Simulation summary

When In3Si23 (No. 223) is calculated with r²SCAN, the C11 is 150 GPa, the C12 is 55.6 GPa and the C44 is 55.5 GPa.

We ran r2SCAN+rVV10 on HgGeI2 (R3m) and found that its hull distance is 113 meV atom⁻¹, its cohesive energy per atom is 2.08 eV atom⁻¹, its D_calc is 6.11 g/cc and its formation enthalpy with spin-orbit coupling is -0.119 eV atom⁻¹.

When Mg4Au3As (No. 166) is calculated with r²SCAN, the free-carrier plasma energy without interband screening is 6.24 eV, the smallest principal value of unscreened ħω_p is 6.18 eV, the lowest bulk plasmon energy is 11.19 eV, the −ε′/ε″ (633 nm) is 1.3, the solar absorptance αs (opaque) is 24 % and the luminous transmittance T_lum for a 10 nm thin film is 27 %.

When Ti3Se (No. 82) is calculated with r²SCAN, the volume per atom is 16.2 Å³/atom.

When Ca2PdAg (No. 123) is calculated with r²SCAN, the g(EF) is 0.41 per eV per atom.

When YPt10Bi (No. 47) is calculated with r²SCAN, the volume per atom is 18.2 Å³/atom.

We ran r²SCAN on RhPd4Al5 (No. 123) and found that its wavelength of the reflectance dip is 470 nm and its R at the reflectance dip is 21 %.

We ran r²SCAN on Li2Ta4O11 (No. 167) and found that its Bader partial charge averaged over Li sites is 0.93 e, its Bader partial charge averaged over Ta sites is 3.07 e and its Bader partial charge averaged over O sites is -1.28 e.

We ran r²SCAN on Ag2Au5 (No. 15) and found that its volume per atom is 17.5 Å³/atom.

When Mo4Al (No. 87) is calculated with r²SCAN, the wavelength of the reflectance dip is 390 nm and the R at the reflectance dip is 55 %.

When Cr3TeO8 (No. 186) is calculated with r2SCAN+U, the DOS effective mass md* of the conduction band is 3.7 m₀, the effective density of states in the conduction band at room temperature is 1.8e+20 cm⁻³, the separation between the lowest conduction band and the next one of the same spin is 0.00 eV, the ΔE from CBM to opposite-spin CBM is 1.96 eV, the effective mass of a hole (m*h) is 3.7 m₀ and the hole density-of-states effective mass is 8.5 m₀.

We ran r²SCAN on Sr5Al5Sb (No. 187) and found that its interband ε2 at 0.5 eV is 27, its interband ε2 at 0.75 eV is 23, its interband ε2 at 1 eV is 28, its interband ε2 at 1.25 eV is 27, its interband ε2 at 1.5 eV is 28 and its interband ε2 at 2 eV is 19.

We ran r2SCAN+rVV10 on Tl4AsI7 (No. 12) and found that its per-atom electron population of the occupied Tl(6s) states is 2.0, its band center ε_6s − E_VBM of occupied Tl states is -4.29 eV, its per-atom electron population of the occupied Tl(6p) states is 0.9, its per-atom electron population of the occupied As(4s) states is 1.9, its band center ε_4s − E_VBM of occupied As states is -10.39 eV and its per-atom electron population of the occupied As(4p) states is 2.8.

When BaAg2GaF8 (No. 2) is calculated with r²SCAN, the ΔEf is -2.51 eV atom⁻¹.

We ran r2SCAN+rVV10 on K2Po5 (No. 12) and found that its Bader partial charge averaged over K sites is 0.80 e and its Bader partial charge averaged over Po sites is -0.32 e.

We ran r²SCAN on Ni12SiSb3 (No. 123) and found that its electronic density of states N(EF) with SO coupling is 0.77 per eV per atom.

When Tl2CrNp2S6 (C2/m) is calculated with r2SCAN+rVV10, the volume per atom is 26.2 Å³/atom.

We ran r²SCAN on Yb2OsB6 (No. 55) and found that its electronic density of states N(EF) with SO coupling is 0.95 per eV per atom.

We ran r²SCAN on Pd3In (No. 59) and found that its Re(ε) at 633 nm is -8.2 and its optical dielectric constant (imaginary part, 633 nm) is 17.

When laurionite-type Ba(OH)Cl is calculated with r²SCAN, the DOS effective mass md* of the conduction band is 0.59 m₀, the effective density of states in the conduction band at room temperature is 1.1e+19 cm⁻³, the energy of the next conduction band above the lowest one is 0.29 eV, the effective mass of a hole (m*h) is 2.8 m₀, the hole density-of-states effective mass is 8.8 m₀ and the VB effective density of states at room temperature is 6.6e+20 cm⁻³.

When Ca3Au4In2 (No. 12) is calculated with r²SCAN, the g(EF) is 0.52 per eV per atom.

When CaMoF5 (No. 14) is calculated with r2SCAN+U, the ΔE to next VB (same spin) is 0.00 eV and the magnitude of the VBM offset between spin channels is 2.99 eV.

We ran r²SCAN on Sr6Ir5O15 (R32) and found that its rigidity modulus is 41.2 GPa, its Young's modulus (Y) is 109 GPa, its Poisson's ratio ν is 0.33, its D_calc is 8.04 g/cc, its modulus of hydrostatic compression is 100 GPa and its universal anisotropy index A^U is 0.94.

We ran r²SCAN on W5RuPt4 (P4/mmm) and found that its lightness (L*) is 82, its CIELAB a* is -1, its b* is 0.00 and its C* value in CIELAB color space is 1.

When Ca2Pd4InAs3 (No. 115) is calculated with r²SCAN, the g(EF) is 0.49 per eV per atom.

We ran r2SCAN+rVV10 on C4H6N4O (No. 14) and found that its Bader partial charge averaged over C sites is 0.88 e, its Bader partial charge averaged over H sites is 0.49 e, its Bader partial charge averaged over O sites is -1.29 e and its Bader partial charge averaged over N sites is -1.30 e.

We ran r²SCAN on Y6Zn2Bi (No. 71) and found that its g(EF) is 0.62 per eV per atom.

When ordered W0.5Mo0.5Se2 (No. 187) is calculated with r2SCAN+rVV10 shifted to the HSE06 gap, the static index of refraction (electronic only) is 3.53, the clamped-ion dielectric permittivity ε(∞) is 12.4, the RI at 589 nm is 4.28, the birefringence in the long-wavelength limit is 0.711, the 589 nm birefringence is 1.361 and the energy at which direct absorption first reaches 1 per micrometre is 1.88 eV.

We ran r²SCAN on Ti2Ni4Zn3 (No. 12) and found that its mean interband ε″ (800–2500 nm) is 39.

When Mg4PdPt3 (No. 166) is calculated with r²SCAN, the free-carrier plasma energy without interband screening is 6.38 eV, the smallest principal value of unscreened ħω_p is 6.22 eV, the lowest bulk plasmon energy is 15.36 eV, the −ε′/ε″ (633 nm) is 0.83, the solar absorptance αs (opaque) is 26 % and the luminous transmittance T_lum for a 10 nm thin film is 31 %.

When Ba2BeH6 (No. 164) is calculated with r²SCAN, the conduction-band effective mass parallel to the ab plane is 0.73 m₀ and the c-axis electron effective mass is 0.28 m₀.

When α-Na2S2 is calculated with r²SCAN, the ratio of bulk to shear moduli (K/G) is 1.94, the speed of longitudinal sound waves is 4.95 km/s, the S-wave velocity VS is 2.74 km/s, the Debye sound velocity vD is 3.05 km/s, the Debye temperature is 323 K and the minimum phonon thermal conductivity is 0.73 W m-1 K-1.